Computed values

Q: What does r2SCAN give for the substitutional-interstitial Mn-C pair (Mn on the Mo site) in Mo (space group Im-3m, cubic) (108-site supercell, 2.13 Å apart, sharing 4 host neighbours, C beside 5 Mo)?
A: The excess relaxation volume of the pair over the two separated defects combined is 0.2 Å3, the max. displacement of a matrix atom is 0.36 Å, the QTAIM atomic charge q(Mn) is 0.43 e, the shortest Mn-Mo interatomic distance is 2.77 Å, the offset Δr(Mn) from the lattice site is 0.08 Å and the QTAIM atomic charge q(C) is -1.49 e.